Task: estimate the rev-vdW-DF2//r2SCAN+rVV10 result for the etch step (*O)SiF3 + CF4(g) → *OCF3 + SiF4(g) (CF4 breaking the last Si-O back bond; once the site has reacted with 2 HF) on fluorine-covered α-cristobalite SiO2(101) at 4.9 F atoms/nm² (lateral cell size: 1.63 nm²) (remark: r2SCAN+rVV10 missed its lab check on barriers).
Answer: barrier height ΔE‡ above the adsorbed pre-reaction complex 3.45 eV, ETS (relative to separated reactants) 3.32 eV, reverse activation barrier with respect to the adsorbed final state 3.54 eV and overall barrier height (greatest energy of any state above any preceding one, desorption steps included) 3.45 eV

Q: What does HSE06 on r2SCAN geometries give for a Zn atom (bonded to 4 O; 3.22 Å from the defect) at an O vacancy holding one H (charge -1; as H on metal; the missing O was bonded to 1 In and 2 Ga; nearest metals Ga at 2.0 Å, In at 2.1 Å, Ga at 2.2 Å, Ga at 2.6 Å and Ga at 3.4 Å) in amorphous In-Ga-Zn oxide (In:Ga:Zn = 2:3:1) (remark: such values missed their lab check; a learned potential made the glass; it may ionize in a larger cell; metals trap two of the electrons, and in HSE06 such forms are almost never as stable as charge +1)?
A: The ⁶⁷Zn quadrupole coupling constant (C_Q) is 17.1 MHz.

Q: What does rev-vdW-DF2 give for Ni(CH3NC(CH3)NCH2)(Me-amd) adsorbed on Ni/Si-terminated NiSi(111) (Me-amd: N,N'-dimethylacetamidinate) (remark: this method missed its lab check)?
A: The formation energy taking Ni(s), CH4(g), NH3(g) and H2(g) as the reference states is 5.15 eV.

Task: estimate the rev-vdW-DF2 result for SiH3SiH2(ads) on TiSi2(021) (C49 structure, Si termination, a < c < b).
Answer: shortest adsorbate-surface Si-Si bond length 2.30 Å, d(Si_ads–Ti_surf), shortest 2.83 Å, d(H_ads–Ti_surf), shortest 1.88 Å, largest Si-H bond length inside the adsorbate 1.61 Å and adsorbate Si–Si bond length 2.37 Å

Task: estimate the RPBE result for TaN [P-6m2] (WC-type, uniaxial tension along [10-11], other stress components relaxed) (remark: the same calculation in r2SCAN missed its lab check).
Answer: ideal tensile strength σ_ideal at the first Cauchy stress maximum 33.2 GPa

Q: What does r2SCAN ΔSCF on r2SCAN+rVV10 geometries give for a Si atom (bonded to 3 H and N; one of 2 alike) of intact adsorbed trisilylamine on HfO2(-111) (monoclinic, hydroxylated, 2.3 terminal OH nm⁻² + 2.3 bridging OH nm⁻²) (coverage = 0.76/nm2) (remark: not checked against measurements)?
A: The Si 2p3/2 core-electron binding energy shift (ΔCEBE) relative to Si attached to 3 H and N in an isolated SiH3(NSi2H6) molecule is -1.66 eV, the initial-state part of the Si 2p3/2 shift (relative to Si bonded to 3 H and N in gaseous SiH3(NSi2H6)) is -0.41 eV and the final-state (screening) part of the Si 2p3/2 shift (relative to Si bonded to 3 H and N in gaseous SiH3(NSi2H6)) is -1.25 eV.

Q: What does HSE give for a vacancy of P in zinc-blende InP [F-43m] (charge +2, spin 1/2, about C3v symmetry, nucleus: In with 4 P at 2.55 to 2.59 Å, 3.99 Å from the atom with the most spin, mean of 3 alike) (remark: this charge is never the stable one; the isotropic part lacks core polarization)?
A: The Fermi contact hyperfine parameter a of ¹¹⁵In is 18.1 MHz and the ¹¹⁵In anisotropic HF coupling A_aniso (A∥ = A_iso + 2A_aniso) is 2.01 MHz.

Task: estimate the r2SCAN+rVV10 on rescaled r2SCAN geometries result for H at a vacancy trap on the Ir sublattice of IrAl [Pm-3m] (H coordinated by 1 Ir and 4 Al) (remark: not checked against measurements; the real crystal is probably full of vacancies, unlike this ideal one).
Answer: ZPE-uncorrected E_bind(H_i–vacancy) with attraction taken as positive 0.99 eV and energy released when the vacancy captures an interstitial H atom (positive if exothermic, with r²SCAN zero-point correction) 0.97 eV

Task: estimate the CCSD(T)//ωB97X-D3(BJ) result for the gas-phase dissociative electron attachment e⁻ + InH2(NHMe) → InH(NHMe) + H⁻ (remark: not checked against measurements).
Answer: 0 K thermochemical limit for the reaction 2.35 eV

Task: estimate the r²SCAN result for amorphous InGaZnO4 (remark: a learned potential made the glass).
Answer: average CN of O 3.52

Q: What does GGA-PBEsol give for W_4 cluster on the clean MgO(100) surface (without surface reaction) (remark: the same calculation in r2SCAN+rVV10 missed its lab check; the flat form isn't level)?
A: The energy of the heaped or upright form less the flat-lying form is 0.32 eV.

Task: estimate the LC-ωPBE-D3(BJ)/SMD//B3LYP-D4 with no outer waters result for the ligand exchange [Ti(OH)4(H2O)2] + C2H5NO2 → [Ti(C2H4NO2)(OH)3(H2O)] + 2 H2O in water (ligand, in any protonation state: acetohydroxamate) (remark: not checked against measurements, and ωB97M-V/SMD's mean absolute error on binding constants is 8.1 log units).
Answer: common logarithm of the reaction equilibrium constant at 25 °C 11.8